LAK + defect scattering theory run on Al3Ta (I4/mmm), interstitial O next to a vacancy of Al, vacancy on the 2b Al site, D022 structure (remark: not checked against measurements; only the initial slope, as a whole at.% may add far less; spin-orbit coupling would change it; probably only metastable against splitting into two defects) finished: direction-averaged residual resistivity per atomic percent in the dilute limit = 187 μΩ cm per at.%
r²SCAN + defect scattering theory run on Al3Ni (Pnma), interstitial C next to a vacancy of Al, vacancy on the 4c Al site (remark: not checked against measurements) finished: direction-averaged residual resistivity per atomic percent in the dilute limit = 32.6 μΩ cm per at.%, dilute-limit defect resistivity per at.% for current along a = 33.9 μΩ cm per at.%, specific residual resistivity along the b axis (dilute limit) = 24.3 μΩ cm per at.%, c-axis residual resistivity per atomic percent in the dilute limit = 39.6 μΩ cm per at.%
PBEsol + defect scattering theory run on TiSi2 (Fddd, No. 70), C–vacancy defect pair (C_i–Vac_Si), a shortest, b intermediate, c longest (remark: not checked against measurements) finished: direction-averaged residual resistivity per atomic percent in the dilute limit = 23.0 μΩ cm per at.%
LAK + defect scattering theory run on Al3Zr4 (P6/mmm, No. 191), O–vacancy defect pair (O_i–Vac_Zr), V_Zr at Wyckoff 2d (remark: not checked against measurements; only metastable, as the same atoms are lower as a pair) finished: direction-averaged residual resistivity per atomic percent in the dilute limit = 56.0 μΩ cm per at.%